[hybrid DFT (HSE06)] TiGeO4 (C2/m, No. 12), (110)-oriented surface, t_film = 10.5 Å: electron affinity χ = 4.2 eV
[MS1] Mg3Au2Zn2 (Cmmm, No. 65), neutral H interstitial, 28-atom simulation cell, with respect to the elemental phases (remark: doubtful: it includes the strain energy of another functional's geometry): formation energy = 0.6 eV
[DFT-PBEsol] Hf2Se3 (P2_1/m, No. 11) (remark: without LO-TO splitting): top zone-centre optical mode = 234 cm⁻¹
[hybrid DFT (HSE06)] VNiGe (P2_1/m, No. 11), (010)-oriented surface, t_film = 8.1 Å: DOS near EF (about ±0.2 eV) = 0.517 states/eV per atom